Calculated properties

Within rev-vdW-DF2, the elementary step Al(CH3)3Cl* → Al(CH3)2Cl* + CH3* over Al/Cu-terminated η2-CuAl(001) with lattice axes ordered b < c < a (remark: this method puts whole depositions too far uphill) is found to have a ΔE_rxn (species adsorbed separately) of -0.71 eV. C on O's site next to Y on Hf's site in HfZrO4 [Pc] (polar orthorhombic phase, Hf and Zr in alternate (001) planes, charge 0, spin 1/2, on the O site with 2 Hf and 2 Zr at a mean 2.19 Å, about C1 symmetry, nucleus: O with 2 Zr at 1.99 to 2.15 Å and 1 Y at 2.25 Å, 2.62 Å from the atom with the most spin) was studied in PBEsol on HSE06 geometries (remark: this charge is never the stable one; the sign means little, as η is near 1), where its CQ(¹⁷O) equals 0.89 MHz. Within r²SCAN, cobalt interstitial in amorphous GeSe (charge state +2, EF at midgap, averaged over the lowest-energy site of each cell) (remark: not checked against measurements; a learned potential made the glass) is found to have a formation energy in the Co-rich limit (bulk Co reference) of 0.32 eV and a solution energy (atomic Co reference) of -4.31 eV. The yttrium-zirconium pair (Y_Hf–Zr_Hf) in baddeleyite-type hafnium(IV) oxide (charge +1, spin 1, about C1 symmetry, nucleus: O with 3 Hf at 2.08 to 2.36 Å and 1 O at 2.27 Å, 2.67 Å from the atom with the most spin) was studied in DD-PBE0 on HSE06 geometries, where its isotropic ¹⁷O HFCC equals -31.4 MHz, its A_dip(¹⁷O) (A∥ = A_iso + 2A_dip) equals -33.5 MHz, its CQ(¹⁷O) equals -7.10 MHz and its net unpaired spin inside the atomic Voronoi polyhedron equals 0.505 electrons. Within r²SCAN, the metal with the most spin at an O vacancy holding one H (charge 0; with one electron trapped on metals) in amorphous InGaZnO_x (In/Ga/Zn molar ratio 5/1/3) (remark: not checked against measurements; a learned potential made the glass; this method's Ga and In couplings were 30 to 70% too small in two measured radicals; the isotropic part lacks core polarization; such forms are almost never the stable ones; some sites may ionize in a larger cell; some sites aren't minima in HSE06; some sites ionize in HSE06) is found to have a Fermi contact hyperfine constant for ¹¹⁵In, mean of 4 cases where the site is In of 3193 MHz, an isotropic ¹¹⁵In HFCC (minimum over 4 sites with In as that atom) of 1529 MHz, a ¹¹⁵In isotropic hyperfine parameter a_iso (upper end of the range over 4 sites where that metal is In) of 5178 MHz and a ¹¹⁵In isotropic hyperfine constant a_iso, 1σ over 4 sites where that metal is In of 1511 MHz. S on N's site next to a vacancy of N in wurtzite GaN [P63mc] (net spin 1 μB at charge +1 and 0 μB at charge 0) was studied in r²SCAN (remark: such values missed their lab check), where its reorganisation energy λ for q = +1, starting at the q = 0 equilibrium geometry equals 0.66 eV, its Huang–Rhys factor on the q = +1 potential energy surface, starting from the q = 0 structure equals 23, its effective phonon energy ħΩ in charge state +1, along the +1/0 configuration coordinate equals 24 meV, its reorganisation energy λ for q = 0, starting at the q = +1 equilibrium geometry equals 0.64 eV, its Huang–Rhys factor on the q = 0 potential energy surface, starting from the q = +1 structure equals 20 and its effective phonon energy ħΩ in charge state 0, along the +1/0 configuration coordinate equals 27 meV. Within r2SCAN + T-matrix and Boltzmann transport, Cl on P's site in zinc-blende GaP [F-43m] (neutral, Cl relaxed off the site, 1e20 defects/cm³) (remark: this method missed its lab check; rough, as an atom is too loosely held to be harmonic) is found to have a lattice thermal conductivity κL at room temperature for a boundary mean free path of 20 nm of 5.13 W/(m K), a lattice thermal conductivity κL at room temperature for a boundary mean free path of 100 nm of 8.80 W/(m K) and a lattice thermal conductivity κL at room temperature for a boundary mean free path of 1000 nm of 12.9 W/(m K). the ligand exchange reaction [Ce(H2O)8]³⁺ + NO3⁻ → [Ce(NO3)(H2O)7]²⁺ + H2O in water (ligand, in any protonation state: nitrate) was studied in LC-ωPBE-D3(BJ)/SMD//B3LYP-D4 with no outer waters (remark: the same calculation in ωB97M-V/SMD missed its lab check; the method's mean absolute error on like measurements is 10.4 log units), where its log10 of the stability constant at 25 °C equals 2.2. In/Si(100)-p(2×2) (single adatom, clean surface with buckled dimers) (not reacted with the substrate) was studied in r2SCAN+rVV10 (remark: this method missed its lab check), where its adatom adsorption energy vs. free atom, sign chosen so that positive means bound equals 2.76 eV. Within r2SCAN-D4/SMD//B3LYP-D4, the Si–Br bond-breaking reaction of SiH2(SiH3)–Br, a cluster model for Si following halogen-based etching, with HF2⁻(aq) (extra explicit waters: 3, etchant: 1 M, mechanism: associative) (remark: this method missed its lab check; the change with temperature is unreliable; rough, as its top isn't a saddle) is found to have a log₁₀(k_TST/s⁻¹) per bond (80 °C, [etchant] = 1 M) of 7.8. Within r2SCAN+rVV10//rev-vdW-DF2, the reaction NH2NH* → NH2N* + H* on Rh(100) (remark: not checked against measurements) is found to have a ΔE_rxn (species adsorbed separately) of -0.02 eV. Within r²SCAN, the scandium-vacancy pair (Sc_Mg–Vac_Mg) in rock-salt magnesium monoxide (charge state -1) is found to have an O Bader charge (mean of 2 atoms, 1.6 Å from defect centre) of -1.55 e, an O Bader charge (mean of 2 atoms, 2.6 Å from defect centre) of -1.61 e, an O Bader charge (mean of 2 atoms, 2.7 Å from defect centre) of -1.64 e, an O Bader charge (mean of 4 atoms, 3.4 Å from defect centre) of -1.63 e, a Mg Bader charge (mean of 4 atoms, 3.8 Å from defect centre) of 1.67 e and a Bader charge on a single Mg atom at 4.3 Å from the defect centre of 1.67 e. gaseous SeHMe (name: hydrido(methyl)selenium) was studied in binary-encounter-Bethe (BEB) theory on G0W0 levels//ωB97X-D3(BJ) (remark: this method missed its lab check), where its maximum total EI cross section equals 8.23 Å². Within RPBE, diffusion of the Ti self-interstitial along the Σ5 (210)[001] symmetric tilt grain boundary in rock-salt TiN (remark: not checked against measurements) is found to have an E_segr vs the same defect in bulk TiN (<0 = bound) of -7.48 eV. Within rev-vdW-DF2, substitutional In at a top-layer Sc site of the Sc-terminated ScSi(010) surface (b > a > c, In off-site after relaxation) (remark: this method missed its lab check on pure metals; run without spin, though it may be magnetic) is found to have a substitution energy E_sub with InH3 gas minus 3/2 H2 as the In reservoir and solid Sc as the Sc reservoir of -0.36 eV and an impurity segregation energy, E(this site) − E(same site type 4.8 Å deep) of -1.07 eV. Within LAK with a full core hole on r2SCAN geometries, an O atom (of a hydroxyl; neighbours In at 2.21 Å (which has 5 O), In at 2.25 Å (6 O), In at 2.45 Å (6 O); H at 0.975 Å; 0.98 Å from the defect) at interstitial H (charge +1; as a hydroxyl; nearest metals In at 2.6 Å, In at 2.6 Å, In at 2.6 Å, In at 2.7 Å and Zn at 2.8 Å) in amorphous InZnO_x (In/Zn = 2/1) (remark: such values missed their lab check; a learned potential made the glass; includes a lasting rearrangement of the glass) is found to have a chemical shift of the O K absorption edge onset vs. the same atom with the defect absent of 2.12 eV and a centre-of-gravity shift of the O K-edge absorption spectrum with respect to the same atom in the defect-free cell of 0.69 eV.